DFT results

According to r²SCAN, an O vacancy with added NH near the interface of amorphous SiO$_2$ on amorphous InGaZnO$_4$ (d$_{int}$ = 1.3 Å (in a-InGaZnO$_4$, from interface #1)) (remark: one site in one model; the glass itself may hold the carrier; the passivant doesn't stay bonded at the defect; includes a wider rearrangement of the stack; the same calculation in HSE06 missed its lab check) has a thermodynamic transition level ε(+3/0) relative to the valence band maximum of amorphous InGaZnO$_4$ of 0.26 eV. According to HISS, substitutional nitrogen (N_O) with additional fluorine near the a-Al$_2$O$_3$/a-InGaZnO$_4$ heterointerface (d$_{int}$ = 6.5 Å (in a-InGaZnO$_4$, from interface #1)) (remark: one site in one model; the glass itself may hold the carrier; includes a wider rearrangement of the stack; an unsure charge correction; its depth differs with its charge; the same calculation in HSE06 missed its lab check) has a thermodynamic transition level ε(+4/0) relative to the valence band maximum of amorphous InGaZnO$_4$ of 2.84 eV and a thermodynamic transition level ε(+4/-2) relative to the valence band maximum of amorphous InGaZnO$_4$ of 2.89 eV.